[r2SCAN meta-GGA] RbZn2(BO3)Br2 [R32] (remark: signs depend on the cell's orientation): d11 coefficient = 2.5 pC/N, d14 coefficient = -3.7 pC/N
[r2SCAN meta-GGA] orthorhombic BiVO₄, T/K = 300: third- to second-order force ratio F_3/F_2 in percent at classical thermal displacements = 14, four-phonon percentage of the total scattering rate of heat-carrying phonons = 22, coherences' conductivity κ_C as a percentage of total lattice thermal conductivity = 40
[r2SCAN meta-GGA] Ba2 Ca1 Cu3 F14 [C2/c]: root-mean-square displacement of copper atoms along a at 298 K = 0.088 angstrom, root-mean-square displacement of copper atoms along b at 298 K = 0.080 angstrom, rms displacement of Cu along c at 298 K = 0.081 angstrom, root-mean-square displacement of fluorine atoms along a at 298 K = 0.116 angstrom, root-mean-square displacement of fluorine atoms along b at 298 K = 0.113 angstrom, rms displacement of F along c at 298 K = 0.117 angstrom
[r2SCAN+rVV10] Ga2 Se2 Sr1 Te2 [Cccm], T/K = 300: lattice thermal conductivity along the a axis within a single 100 nm grain = 1.8 W/mK, intragrain lattice thermal conductivity along b for a grain size of 100 nm = 0.95 W/mK, κ_L ∥ c (within one 100 nm grain) = 0.79 W/mK
[r2SCAN+rVV10] In2 Sb4 Sn1 Zn1 [I-42m], T/K = 300: frequency at 50% cumulative lattice thermal conductivity for 100 nm grains = 45 1/cm, frequency at 90% cumulative lattice thermal conductivity for 100 nm grains = 109 1/cm
[HSE06 + spin-orbit coupling] AgIn5Se8 [P-42m], holes: Seebeck coefficient S at T = 900 K and doping concentration 1e+18 cm⁻³ = 732 μV K⁻¹, Seebeck coefficient S at T = 900 K and doping concentration 1e+19 cm⁻³ = 561 μV K⁻¹, Seebeck coefficient S at T = 900 K and doping concentration 1e+20 cm⁻³ = 362 μV K⁻¹, Seebeck coefficient S at T = 900 K and doping concentration 1e+21 cm⁻³ = 157 μV K⁻¹
[r2SCAN+rVV10] CdIn4P4S [R3m], at 300 K: median phonon MFP for thermal transport = 180 nm, median speed of heat-carrying phonons = 2.2 km/s, median heat-carrier lifetime = 86 ps
[r2SCAN + spin-orbit coupling] La2 O11 Te4 [C2/c], conduction electrons: Seebeck coefficient S at T = 900 K and doping concentration 1e+18 cm⁻³ = -759 μV K⁻¹, Seebeck coefficient S at T = 900 K and doping concentration 1e+19 cm⁻³ = -561 μV K⁻¹, Seebeck coefficient S at T = 900 K and doping concentration 1e+20 cm⁻³ = -363 μV K⁻¹, Seebeck coefficient S at T = 900 K and doping concentration 1e+21 cm⁻³ = -170 μV K⁻¹